We ran r2SCAN on r2SCAN+rVV10 geometries on an isolated slab with 6 metal-atom layers built from bulk P21/c ZrO2 in the (111) orientation (bare, doped with 1 Sr for Zr and 1 O vacancy per 49 Å² cell, dopants in the second cation layer) (remark: not checked against measurements; includes a lasting rearrangement of the host) and found that its solution energy (taking up rock-salt SrO and giving off monoclinic ZrO2) is 0.152 eV per Sr and its change on doping in the vacuum-level step (face near the dopants minus far face) is -0.52 eV.
When a free-standing (110) film of 6 cation layers cut from rutile (P42/mnm) TiO2 (2×1 cell, bare, doped with 1 Sr for Ti and 1 O vacancy per 38 Å² cell, dopants in the outermost cation layer) is calculated with r2SCAN+rVV10 (remark: not checked against measurements), the solution energy (taking up rock-salt SrO and giving off rutile TiO2) is -0.499 eV per Sr and the change on doping in the vacuum-level step (face near the dopants minus far face) is -1.15 eV.